PbGe3O8 [P2] by TM (remark: doubtful: the cell isn't fully relaxed) -> atomic volume 10.4 Å3/atom
Mg2ZnS2Se (100) surface [No. 36], 11.9 Å thick by GGA-PBEsol -> ionisation energy 6.02 eV